Computed values

| compound | space group | system | method | remark | result |
|---|---|---|---|---|---|
| AgMg2InTe4 | I-42m | - | r2SCAN meta-GGA | - | crystal density 4.78 g cm⁻³; energy above the convex hull of competing phases 8 meV atom⁻¹; cohesion energy 2.93 eV per atom |
| BaGa(BO3)F2 | P-62c | - | an optimally tuned hybrid with spin-orbit coupling | - | theoretical bandgap 8.9 eV |
| Ca2HgZnS4 | I-42m | - | HSE06 hybrid DFT | - | frequency of the highest optical mode at Γ calculated with the HSE06 hybrid functional, neglecting LO–TO splitting 294 cm-1; HSE06 integrated intensity of the strongest infrared band 1068 km/mol per formula unit; total IR intensity per unit volume (HSE06) 12.74 km/mol per Å³; HSE06 IR intensity ratio I_max/ΣI 39 %; strongest IR-active phonon frequency from the HSE06 hybrid functional 221 cm-1 |
| V2Si2O7 | Fd-3m | - | r²SCAN+rVV10 | - | V/N 9 Å³ per atom |
| Li2MnV(PO4)2 | P21/m | temperature: 300, mass of: Li, mass: 1.0 | Boltzmann equation in r²SCAN, with Li's mass set to 1 | without scattering by spins | phonon thermal conductivity along the b axis at T = 300 K from r²SCAN Boltzmann transport calculations with the mass of one atomic species modified 5.28 W m⁻¹ K⁻¹; c-axis lattice thermal conductivity at 300 K from the Boltzmann transport equation in r2SCAN with the atomic mass of one element altered 3.85 W m⁻¹ K⁻¹ |
| Ga4Sb3As(102) slab | I-42m | - | r²SCAN+rVV10 | - | ionization potential (IP) 4.8 eV |
| La3YS6 | R-3 | - | r²SCAN+rVV10 | - | κ_lat along the a axis at 300 K from the phonon Boltzmann equation in r2SCAN 3.94 W m⁻¹ K⁻¹; lattice thermal conductivity along the b axis at 300 K (BTE, r2SCAN) 3.94 W m⁻¹ K⁻¹; lattice thermal conductivity along the c axis at 300 K (BTE, r2SCAN) 3.11 W m⁻¹ K⁻¹; Λ50 at 300 K (phonon BTE, r2SCAN) 75.1 nm; direction-averaged phonon thermal conductivity of the isotopically pure crystal at 300 K from the Boltzmann transport equation with r2SCAN 3.67 W m⁻¹ K⁻¹; proportion of heat-carrying phonon scattering due to four-phonon interactions in an r2SCAN BTE calculation at 300 K 5.4 % |
| ilmenite-type CuVO3 | R-3 | - | r²SCAN+U | - | modulus of rigidity (G) 31 GPa; Young's modulus E 86 GPa |
| antiperovskite Ca3BiN | - | - | HSE06, on the structure from r²SCANh, of the electrons alone, at long wavelengths | - | index of refraction calculated with HSE06 3.022; HSE06-calculated refractive-index anisotropy Δn 0.000 |
| melilite-type Na2ZnV2O7 | - | - | HSE06 hybrid DFT | - | theoretical direct band gap 5.07 eV; crystal density 3.06 g cm⁻³; energy above the convex hull of competing phases 6 meV atom⁻¹ |
| BiInTe2 | R-3m | temperature: 300 | r2SCAN meta-GGA | - | proportion of heat-carrying phonon scattering due to four-phonon interactions in an r2SCAN BTE calculation at 300 K 18.7 %; Λ50 at 300 K (phonon BTE, r2SCAN) 5.8 nm |
| NaInSe2(10-11) slab | R-3m | - | r2SCAN meta-GGA | - | surface energy γ 0.4 J m-2 |